{"compound": "HfPd2In", "space_group": "P4/mmm", "system": "neutral In-on-Pd antisite, 32-atom cell, from the pure elements", "method": "r²SCAN", "formation energy [eV]": 1.54}
{"compound": "TiSi2NbC4", "space_group": "P3m1", "system": "neutral Nb vacancy, 32-atom cell, from the pure elements", "method": "r²SCAN", "formation energy [eV]": 3.91}
{"compound": "SnGe10Si", "space_group": "P3m1", "system": "point defect Va_{Ge}⁰ (site 9 of 10), 48-site supercell, all Δμ = 0 relative to the elemental phases", "method": "BEEF-vdW", "remark": "doubtful: it includes the strain energy of another functional's geometry", "formation energy [eV]": 1.40}
{"compound": "ZrPtIn5", "space_group": "P4/mmm", "system": "point defect C_{i}⁰, 28-site supercell, all Δμ = 0 relative to the elemental phases", "method": "r²SCAN", "formation energy [eV]": 2.70}
{"compound": "SrCuInSe3", "space_group": "P2_1/m", "system": "point defect Va_{In}⁰, 24-site supercell, all Δμ = 0 relative to the elemental phases", "method": "MACE-MPA-0+D3(BJ) (machine-learned potential)", "formation energy [eV]": 3.02}
{"compound": "In7GaP7Sb", "space_group": "Cm", "system": "point defect In_{i}⁰, 32-site supercell, all Δμ = 0 relative to the elemental phases", "method": "HSE06", "remark": "doubtful: it includes the strain energy of another functional's geometry", "formation energy [eV]": 3.53}
{"compound": "zinc monoxide", "space_group": "R3m", "system": "point defect Va_{O}⁰ (site 1 of 3), O-rich limit, 24-atom supercell", "method": "PBEsol", "formation energy [eV]": 3.88}
{"compound": "Mg4IrRhSn2", "space_group": "P-6m2", "system": "point defect Rh_{Mg}⁰ (next to 1 Ir, 4 Mg, 3 Rh and 3 Sn), 32-site supercell, all Δμ = 0 relative to the elemental phases", "method": "PBEsol", "remark": "doubtful", "formation energy [eV]": 0.44}
{"compound": "LaNiGeN", "space_group": "P4/nmm", "system": "point defect Ni_{Ge}⁰, 32-site supercell, all Δμ = 0 relative to the elemental phases", "method": "r²SCAN", "formation energy [eV]": 1.58}
{"compound": "Sc4InAl2N7", "space_group": "Cm", "system": "neutral Sc vacancy (site 4 of 4), 42-atom cell, from the pure elements", "method": "OFR2", "remark": "doubtful: it includes the strain energy of another functional's geometry", "formation energy [eV]": 8.71}
{"compound": "Ni2Si3", "space_group": "P63/mmc", "system": "neutral Ni vacancy, 40-atom cell, Si-rich", "method": "rMS-RPBEl", "remark": "doubtful: it includes the strain energy of another functional's geometry", "formation energy [eV]": 1.29}
{"compound": "Na2AgAsS4", "space_group": "I-4", "system": "point defect S_{Ag}⁰, 32-site supercell, all Δμ = 0 relative to the elemental phases", "method": "WC", "remark": "doubtful: it includes the strain energy of another functional's geometry", "formation energy [eV]": 0.81}
{"compound": "HfTiN", "space_group": "C2/m", "system": "point defect Hf_{i}⁰, 36-site supercell, all Δμ = 0 relative to the elemental phases", "method": "SOGGA11", "remark": "doubtful: it includes the strain energy of another functional's geometry", "formation energy [eV]": 9.15}
{"compound": "Sc2GaAlN4", "space_group": "C2/m", "system": "point defect Va_{N}⁰ (next to 2 Al, 1 Ga and 3 Sc), 32-site supercell, all Δμ = 0 relative to the elemental phases", "method": "BLYP", "remark": "doubtful: it includes the strain energy of another functional's geometry", "formation energy [eV]": 3.43}
{"compound": "In5Al", "space_group": "Fmmm", "system": "neutral In vacancy (10-fold site), 24-atom cell, In-rich", "method": "PET-OMAD-S (machine-learned potential)", "formation energy [eV]": 0.32}
{"compound": "HfSnS2Te2", "space_group": "P-3m1", "system": "point defect Sn_{Te}⁰, 24-site supercell, all Δμ = 0 relative to the elemental phases", "method": "HSE06+D3(BJ)", "remark": "doubtful: it includes the strain energy of another functional's geometry", "formation energy [eV]": 2.78}